Ga2 Sc5 Si1 (Fmmm, No. 69), neutral antisite Sc on the Ga sublattice, 32-atom supercell by r2SCAN → mean density of states in a window of roughly ±0.4 eV centred on E$_{F}$ 0.982 states/eV per atom
O7 W1 Y3 (C222$_{1}$, No. 20) by PBEsol → mean density of states in a window of roughly ±0.4 eV centred on E$_{F}$ 0.268 states/eV per atom
C1 Nb6 P2 (C2/m, No. 12) by r2SCAN → mean density of states in a window of roughly ±0.4 eV centred on E$_{F}$ 0.435 states/eV per atom
Ag1 Ca3 Mg2 (C2/m, No. 12) by r²SCAN+rVV10 → mean density of states in a window of roughly ±0.4 eV centred on E$_{F}$ 0.735 states/eV per atom
CuAu-type NiPt, Ru replacing Ni, on 1 of 16 sublattice sites by r2SCAN → mean density of states in a window of roughly ±0.4 eV centred on E$_{F}$ 1.045 states/eV per atom, DOS spin polarization near E$_{F}$ -52.41 %, largest atomic spin magnetic moment 1.193 μB
Al3 Cu3 Ti2 (Pmmm, No. 47), Sn replacing Al (site 2 of 3), on 1 of 12 sublattice sites by r2SCAN → mean density of states in a window of roughly ±0.4 eV centred on E$_{F}$ 0.651 states/eV per atom
La2Ce4CoSn2 (Amm2) by PBEsol → mean density of states in a window of roughly ±0.4 eV centred on E$_{F}$ 3.223 states/eV per atom, DOS spin polarization near E$_{F}$ 33.01 %, highest phonon frequency at q = 0 for the cell used in the calculation 158.5 cm-1, largest atomic spin magnetic moment 0.582 μB
Ge2 Mg1 Ru2 (I4/mmm, No. 139) by WC → mean density of states in a window of roughly ±0.4 eV centred on E$_{F}$ 0.380 states/eV per atom
BaMg2PtSi (I4mm), neutral Pt vacancy, 25-atom cell by r2SCAN (remark: doubtful: the average over energy may be far from the value at the Fermi level itself, and can even change the other way) → mean density of states in a window of roughly ±0.4 eV centred on E$_{F}$ 0.392 states/eV per atom
Ba1 Ca2 Pt1 Sr1 (P2/m, No. 10), Zr replacing Ca, on 1 of 12 sublattice sites by MGGAC → mean density of states in a window of roughly ±0.4 eV centred on E$_{F}$ 0.757 states/eV per atom
Al4 Co1 Ni3 (Cmmm, No. 65) by HSE06 → mean density of states in a window of roughly ±0.4 eV centred on E$_{F}$ 0.226 states/eV per atom, DOS spin polarization near E$_{F}$ -4.33 %, largest atomic spin magnetic moment 1.450 μB
Al1 In1 Te3 (R3m, No. 160) by HSE06 (remark: doubtful: the result may have an error that comes from the set-up or the analysis) → mean density of states in a window of roughly ±0.4 eV centred on E$_{F}$ 0.207 states/eV per atom
Bi1 In1 N2 Sc4 (P$\bar{6}$m2, No. 187), neutral Sc vacancy (site 1 of 2), 32-atom supercell by r2SCAN → mean density of states in a window of roughly ±0.4 eV centred on E$_{F}$ 0.452 states/eV per atom
Y2Pt3PdGe4 (C222), Ag substituting for Pt (4-fold site), 1 in 9 by optPBE-vdW → mean density of states in a window of roughly ±0.4 eV centred on E$_{F}$ 0.464 states/eV per atom
Ba2SrInO (P4/mmm) by r²SCAN+SOC → mean density of states in a window of roughly ±0.4 eV centred on E$_{F}$ 0.597 states/eV per atom
CoCuCrS4 (P222) by LDA+SOC → mean density of states in a window of roughly ±0.4 eV centred on E$_{F}$ 0.614 states/eV per atom, largest atomic spin magnetic moment 1.278 μB, maximum magnitude of the site-projected orbital moment 0.084 μB
Al1 Co2 Mo1 (P4/mmm, No. 123), neutral Al vacancy, 32-atom supercell by r2SCAN → mean density of states in a window of roughly ±0.4 eV centred on E$_{F}$ 0.577 states/eV per atom
TiNb2Cu (P4mm), Mo substituting for Ti, 1 in 8 by r2SCAN → mean density of states in a window of roughly ±0.4 eV centred on E$_{F}$ 0.961 states/eV per atom
Ca2 Ga7 Ge1 (P$\bar{4}$m2, No. 115), neutral interstitial Ga, 30-atom supercell by HSE06 → mean density of states in a window of roughly ±0.4 eV centred on E$_{F}$ 0.257 states/eV per atom
Al4 Ir3 Ru3 Ti2 (Imm2, No. 44) by optB88-vdW → mean density of states in a window of roughly ±0.4 eV centred on E$_{F}$ 0.265 states/eV per atom
Bi1 Ga1 Se2 Te1 (P3m1, No. 156) by r²SCAN-L → mean density of states in a window of roughly ±0.4 eV centred on E$_{F}$ 0.087 states/eV per atom
F5 Pd1 Rb2 (P4/mmm, No. 123), neutral F vacancy (6-fold site), 32-atom supercell by r2SCAN → mean density of states in a window of roughly ±0.4 eV centred on E$_{F}$ 0.093 states/eV per atom
Ba1 Pt2 Zn2 (I4/mmm, No. 139) by r²SCAN+SOC → mean density of states in a window of roughly ±0.4 eV centred on E$_{F}$ 0.367 states/eV per atom
Sc2SbTe (P4/mmm), S substituting for Te, 1 in 8 by vdW-DF3-opt2 (remark: doubtful) → mean density of states in a window of roughly ±0.4 eV centred on E$_{F}$ 0.496 states/eV per atom